DFT results

Crystal; System; Functional; Remark; Result
step in which adsorbed CH2CHCH and adsorbed O react to give adsorbed CH2CHC and adsorbed OH on Ru(0001); -; RPBE//rev-vdW-DF2; -; E_act vs. separately adsorbed reactants 1.40 eV
low-cristobalite SiO2(101) (single-silanol coverage: 4.9 nm⁻²); band of the bend of OH bonded to Hf and Si (one mode per cell) at the reacting site after the step Hf-O-H* + SiCl4 → Hf-O-SiCl3* + HCl (earlier: HfCl4 binds at O-H and loses Cl as HCl, then H2O replaces the grafted group's Cl with OH, releasing HCl (three times)), 1.6 nm² surface cell; rev-vdW-DF2; "not checked against measurements; the product may have lower forms"; infrared intensity per cell for polarization perpendicular to the surface 30 km/mol
amorphous Si40O70 (SiOₓ, x = 1.75); reaction Si-Si + HF → Si-F + H-Si of one molecule with one Si-Si bond, at a 2.32 Å bond chosen as representative, where the Si under attack is bound to 3 O and 1 Si and the departing Si to 3 O and 1 Si, the latter's back bonds at 104°, 114° and 115° to the bond; r2SCAN on r2SCAN+rVV10 geometries; "the same calculation in r2SCAN+rVV10 missed its lab check on reaction energies; the glass is a bond-switching model"; overall reaction energy from the free gas molecule and guest-free glass to the product (negative if downhill) -0.81 eV
the product complex of the gas-phase ligand exchange SnCl2 + AlH3 → SnHCl + AlH2Cl; singlet; ωB97X-D3(BJ); -; "Mayer bond order of the extra chlorine–aluminum bond connecting the two reactant fragments 0.75; net Hirshfeld charge on the first reactant moiety 0.00 e"